Simulation summary

rock salt Al0.83Sc0.17N with Gd on 2.08% of the cation sites, stress-free, one quasi-random Al39Sc8GdN48 cell by PBEsol (remark: not checked against measurements) => a lattice parameter 4.159 Å
rutile TiO$_2$ supercell (16 formula units) containing 1 oxygen vacancy and 1 Pb substituting for Ti, lowest-energy configuration found, relaxed to zero stress, space group Cm, parent rutile axes with a ≤ b by LDA (remark: not checked against measurements; the rutile cell is partly reconstructed; the rutile cell can't hold a distortion that may lower it) => unit cell parameter a 4.588 Å, lattice constant b 4.588 Å, c-axis lattice constant 2.931 Å, V/Z 30.85 Å³, maximum absolute deviation of the lattice angles α, β, γ from 90° 1.0 °
polar orthorhombic (Pca21) ZrO2 with Ge on 6.25% of the cation sites, with the dopants filling adjacent cation planes in turn, normal to the polar phase's c axis, stress-free, Zr30Ge2O64 cell by r2SCAN (remark: not checked against measurements) => a lattice parameter 5.316 Å, b 5.063 Å, c-axis lattice parameter 5.080 Å
cerium-doped ZrO$_2$ in the polar Pca2_1 phase, Ce on 12.5% of cation sites, (001) thin film under -2% biaxial strain, one quasirandom Zr$_{28}$Ce$_4$O$_{64}$ supercell by LDA (remark: not checked against measurements) => a lattice parameter 5.138 Å, b 4.967 Å, c-axis lattice parameter 5.171 Å
Zr-doped SrTiO$_3$ perovskite (7 Zr replacing Ti per 8 f.u.), stress-free crystal modeled by one SQS with P$\bar{1}$ symmetry, pseudocubic lattice constants a ≤ b ≤ c by PBEsol (remark: not checked against measurements) => unit cell parameter a 4.060 Å, lattice constant b 4.067 Å, c-axis lattice constant 4.070 Å, V/Z 67.20 Å³, average cation–anion–cation bond angle between linked octahedra 156.6 °, maximum absolute deviation of the lattice angles α, β, γ from 90° 0.4 °
wurtzite AlN with 12.5% Sr and 12.5% Sn on the cation sublattice, 0 GPa, Al$_{36}$Sr$_6$Sn$_6$N$_{48}$ quasirandom supercell, single configuration by r2SCAN (remark: not checked against measurements) => a lattice parameter 3.264 Å, c-axis lattice parameter 5.220 Å
MgO (halite structure), (111)-oriented film under +1% biaxial strain, space group R$\bar{3}$m, pseudocubic setting with a ≤ b ≤ c by r2SCAN+rVV10 (remark: not checked against measurements) => unit cell parameter a 4.210 Å, lattice constant b 4.210 Å, c-axis lattice constant 4.210 Å, V/Z 18.65 Å³, maximum absolute deviation of the lattice angles α, β, γ from 90° 0.5 °
GaN in the B4 (wurtzite) structure, (0001) growth plane, +3% biaxial strain by r2SCAN+rVV10 (remark: not checked against measurements) => a lattice parameter 3.272 Å, c-axis lattice parameter 5.100 Å
wurtzite Al0.75Sc0.25N with La on 8.33% of the cation sites, (0001) film at 0% biaxial strain, one quasi-random Al32Sc12La4N48 cell by LDA (remark: not checked against measurements) => a lattice parameter 3.272 Å, c-axis lattice parameter 5.026 Å
ZB Al$_{0.83}$Sc$_{0.17}$N containing 8.33% lutetium (cation basis), 0 GPa, Al$_{36}$Sc$_8$Lu$_4$N$_{48}$ quasirandom supercell, single configuration by PBEsol (remark: not checked against measurements) => a lattice parameter 4.513 Å
Mg+Ta co-substituted rocksalt AlN (cation-site fractions: 25% Mg, 12.5% Ta), 0 GPa, Al$_{30}$Mg$_{12}$Ta$_6$N$_{48}$ quasirandom supercell, single configuration by LDA (remark: not checked against measurements) => a lattice parameter 4.140 Å
Mg-doped polar orthorhombic ZrO$_2$ (Pca2₁) with Mg on 3.12% of cation sites and charge-compensating vacancies on 1.56% of O sites, (001) thin film under 0% biaxial strain, one quasirandom Zr$_{31}$MgO$_{63}$ supercell by r2SCAN (remark: not checked against measurements) => a lattice parameter 5.277 Å, b 5.070 Å, c-axis lattice parameter 5.107 Å